First-principles data

[rev-vdW-DF2] α-cristobalite SiO2(101) with 4.9 single silanols per nm², band of the rock of CH3 bonded to Si (the lower in wavenumber of 2 such; 3 modes per cell) at the reacting site after the step O-H* + SiMe3(NC4H8) → O-SiMe2(NC4H8)* + CH4, 1.6 nm² cell (remark: such values missed their lab check in r2SCAN+rVV10; the product may have lower forms; less sure, as it couples to atoms that were held): intensity-weighted mean harmonic frequency = 699 1/cm